[PBEsol] single Cu adatom at an A-type step on Cu(111) with 50% Co in the edge row, at every other site (remark: the same calculation in r2SCAN+rVV10 missed its lab check on metal adatoms; the added element's arrangement is assumed): adsorption energy at the step's foot, from the free atom (negative if bound) = -3.870 eV
[RPBE] lone Mo adatom at a square-microfaceted A step on Rh(111) (remark: the same calculation in r2SCAN+rVV10 missed its lab check on metal adatoms; the adatom is metastable, as it's lower once it enters or rearranges the surface): adsorption energy at the step's foot, from the free atom (negative if bound) = -5.409 eV